{"formula": "gas-phase reaction WCl5 + Si(NH2)(OSiH3)3 → W(NH2)Cl4 + SiCl(OSiH3)3", "case": "second reactant: a molecular model of an amino group on oxide; surface modeled: silicon oxynitride", "xc": "ωB97M-V//ωB97X-D3(BJ)", "remark": "not checked against measurements; strong spin-orbit coupling is left out", "ΔG of reaction at 400 °C and 1 bar [kJ/mol]": -53.9}